Simulation summary

orthorhombic AcTiO$_3$ (space group Pnma) (u: 3.7, j: 0.41, bands: r2scan, kelvin: 600) was studied in r²SCAN+DMFT on the frontier bands at 600 K with U = 3.7 eV and J = 0.41 eV, paramagnetic, where its long-lived local moment along one axis from paramagnetic DMFT on the frontier bands equals 1 Bohr magnetons.

tetragonal TaNb$_4$Fe$_4$Si$_4$(120) (space group I4/m) was studied in r2SCAN meta-GGA, where its surface energy equals 2.91 J m-2.

TiGeO4 (space group P2/c) was studied in r2SCAN meta-GGA, where its average volume per atom equals 9.7 Å³/atom.

Within r2SCAN meta-GGA, orthorhombic Y$_4$O$_5$ (space group Pbca) is found to have an average volume per atom of 16.8 Å³/atom.

orthorhombic LaLuTe$_3$ (space group Pnma) was studied in r²SCAN+rVV10, where its average volume per atom equals 33.1 Å³/atom.

Within r2SCAN meta-GGA, monoclinic FeCo$_3$BeB (space group C2) is found to have a maximum magnetic moment on an individual atom of 2.74 Bohr magnetons, a magnetization of 1.49 T, a magnitude of the spin polarisation P at the Fermi energy of 47 % and a magnetic energy difference ΔE = E$_{other}$ − E$_{FM}$ (lowest-energy other order) of 110 meV per magnetic atom.

Within DFT (PBEsol), tetragonal TiTa$_2$Fe$_4$IrSn$_3$ (space group I$\bar{4}$m2) is found to have a bulk modulus B$_0$ of 190 GPa.

NiTiSiO5 (space group P21/c) was studied in r²SCAN+U, where its theoretical min. direct gap equals 3.22 eV.

Within r2SCAN meta-GGA, monoclinic GeSi$_2$O$_6$ (space group C2/c) is found to have a formation energy per atom of -2.59 eV/atom.

Within r²SCAN+U, cubic KAgNiF$_6$(100) (space group F$\bar{4}$3m) is found to have a WF of 7.09 eV.

Within Boltzmann equation in r²SCAN, rhombohedral SiBCP (space group R3m) (temperature: 300) is found to have a lattice thermal conductivity (κ$_{xx}$ + κ$_{yy}$ + κ$_{zz}$)/3 at 300 K (r2SCAN, BTE) of 345.04 W m⁻¹ K⁻¹, a lowest principal lattice thermal conductivity at 300 K from the phonon Boltzmann equation with r2SCAN force constants of 286.10 W m⁻¹ K⁻¹, a max-to-min anisotropy ratio of the phonon thermal conductivity at 300 K from r²SCAN BTE calculations of 1.31, an average frequency-normalised phonon linewidth at 300 K (Boltzmann transport, r2SCAN) of 0.10 % and a coherence fraction κ$_C$/(κ$_P$ + κ$_C$) at 300 K from r2SCAN BTE calculations of 0.00 %.

Within r²SCAN+rVV10, Au2O (space group Pn-3m) is found to have a magnetization M of 0.00 μ_B/atom.

Within r2SCAN meta-GGA, triclinic WCu$_3$ (space group P$\bar{1}$) is found to have a calculated density of 12.16 g/cm3, an energy above the convex hull of competing phases of 53 meV atom⁻¹, a crystal binding energy relative to isolated atoms of 4.86 eV/atom and a total DOS at the Fermi energy of 0.33 per eV per atom.

Within r2SCAN meta-GGA, BaSr7Ti4Tc4O24 (space group P4/mmm) is found to have a formation energy per atom of -2.94 eV/atom.

Within r²SCAN+rVV10, monoclinic HfTaMoSe$_6$ (space group C2) is found to have a calculated density of 7.40 g/cm3 and a total DOS at the Fermi energy of 0.12 per eV per atom.

tetragonal Li$_9$Ca$_2$AlNF$_{13}$ (space group I4/mmm) was studied in r2SCAN meta-GGA, where its calculated density equals 2.96 g/cm3, its energy above the convex hull of competing phases equals 30 meV atom⁻¹ and its crystal binding energy relative to isolated atoms equals 4.74 eV/atom.